- RuNiPt4 [Amm2]: DFT (PBEsol) E_form 0.05 eV per atom
- tetragonal Ge2SrZn2 [P4/nmm, #129]: r2SCAN meta-GGA E_form -0.42 eV per atom